Calculated properties

Crystal, Space group, Theory, Total magnetic moment per atom [Bohr magnetons per atom], expt.
Na3AlNb2O6, R-3m, DFT (r2SCAN), 0.00, -
Fe3Rh2, I4/mmm, DFT (r2SCAN), 2.28, Fe0.6Rh0.4 (alloy): saturation moment per atom 2.26 μB (0 K)
Sb3Te4, R-3m, vdW-DF-cx, 0.00, -
Fe₂O₅Ti, "P1̄, No. 2", r2SCAN+U, 0.00, -
HfO₁₃Pb₄Sn₂Te, "P2₁, No. 4", DFT (r2SCAN), 0.00, -
In₃Rh₄Sb₃Te₆, "R3, No. 146", r2SCAN+rVV10, 0.00, -
Ga3AlO6, Cm, DFT (r2SCAN), 0.00, -
CaS₂Sn₂, "P3̄m1, No. 164", r2SCAN+rVV10, 0.00, -